| Formula | Case | Functional | Remark | Result |
|---|---|---|---|---|
| the reaction HCN* → CN* + H* on Mo/N-terminated β-Mo2N(001) | - | rev-vdW-DF2 | not checked against measurements | reaction energy (each species adsorbed separately) -0.22 eV |
| cleavage of the AlH–SH bond in gas-phase AlH(SH) | - | ωB97M-V//ωB97X-D3(BJ) | not checked against measurements | bond dissociation energy at 0 K 2.49 eV |
| Cu(111) (clean surface) | AlCl3 adsorbed on a full inhibitor layer of butanethiol (bound by BuSH → C4H9S* + ½ H2; 6.1 per nm²), supercell area 1.48 nm², p_gas = 10 Pa | transition-state theory on r²SCAN+rVV10 | not checked against measurements; with estimated vibrations | log10 of the equilibrium fractional coverage by the intact molecule, ignoring reactions (250 °C) -8.9 |
| wurtzite Al0.67Sc0.33N(0001) film sandwiched between two Cu(111) electrodes under short-circuit boundary conditions | thickness 8 cation planes, cation-ordered alloy (zigzag chains of the less abundant cation), fcc-Cu strained in plane to the ferroelectric, atomically sharp interfaces, monodomain | r²SCAN+rVV10 | this method missed its lab check; includes any change in the interface's bonding | change in the electron barrier on polarization switching (pointing away from the electrode minus toward it) 0.28 eV; change in the electron barrier on polarization switching (pointing away from the electrode minus toward it, scaled to a thick film) 0.29 eV; effective screening length 0.012 Å |